Calculated properties

formula  system  theory  remark  result
Hf₅Si₃ on AlGaN₂(0001̄)  -  r²SCAN  -  interfacial energy γ -0.90 J m⁻²
interfacial phosphorus impurity on germanium lattice sites, NiGe(010) on Ge(001)  1.55×10¹⁴ cm⁻²  HSE06  a lone dopant may differ; an idealized interface; the same calculation in r2SCAN failed its lab check  energy difference ΔE for Ge-site substitution in bulk-like Ge, measured from the main interface site 1.27 eV; E_rel (substitutional, Ge atomic layer 3, main interface site = 0) 0.62 eV; E(Ge site, 2nd NiGe atomic layer) − E(main interface site) 0.00 eV; E_rel (Ge site, NiGe interior, main interface site = 0) 0.28 eV
Pm-3m LaMg(100) on P42/mnm GeO2(100)  -  r²SCAN+rVV10  this method failed a lab check: work of separation  interface separation energy 3.73 J m⁻²
HfC on SiGe(001)  -  r²SCAN  -  interfacial energy γ 1.43 J m⁻²
Fd-3m MgAl2O4(111) on Cmcm Ta3N5(110)  -  r²SCAN+rVV10 with HSE06 band edges  -  valence band offset ΔEv (positive if lower in Ta₃N₅) -1.83 eV; conduction band offset ΔEc (positive if lower in Ta₃N₅) 3.21 eV
R32 Ni3S2(10-11) on Cm B4C(010)  -  r²SCAN+rVV10 with HSE06 band edges  this method failed a lab check: a barrier's change between two metals on one substrate  n-type Schottky barrier height 2.17 eV; p-type Schottky barrier height 1.61 eV
orthorhombic ZrGe(001) deposited on tetragonal BaTe₂(101)  -  r²SCAN+rVV10  this method failed a lab check: work of separation  interface separation energy 1.43 J m⁻²
cubic LaN(100) deposited on TiO₂(112) [I4₁/amd]  -  r²SCAN+rVV10  -  interface separation energy 1.09 J m⁻²; minimum distance across the interface d_min 2.52 Å; interface dipole Δ -2.13 eV